Simulation summary

CrU2N3 in Immm by r²SCAN (remark: the magnetic order is undecided) → net magnetic moment μ 0.0 μB/atom
scheelite-type barium tungsten oxide in I41/a by r²SCAN → net magnetic moment μ 0.0 μB/atom
AgCd in R3 by r²SCAN → net magnetic moment μ 0.0 μB/atom
GeAsH3Br4 in P1 by r2SCAN+D4 → net magnetic moment μ 0.0 μB/atom
Ti2TcSn in P4/mmm by r²SCAN → net magnetic moment μ 0.0 μB/atom
C11b Zr2Pd by GGA-PBE → net magnetic moment μ 0.0 μB/atom
TiNiAl in Cmcm by r²SCAN → net magnetic moment μ 0.0 μB/atom
LiBC2O6 in C2221 by r²SCAN → net magnetic moment μ 0.0 μB/atom
U2ReOs in Pmm2 by r²SCAN (remark: the magnetic order is undecided) → net magnetic moment μ 0.3 μB/atom
BaMo6S8 in R-3 by GGA-PBE → net magnetic moment μ 0.0 μB/atom
CuTiBr6 in P-1 by r2SCAN+rVV10 (remark: the magnetic order is undecided) → net magnetic moment μ 0.1 μB/atom
Mg2Co3O6 in C2/m by r²SCAN → net magnetic moment μ 0.0 μB/atom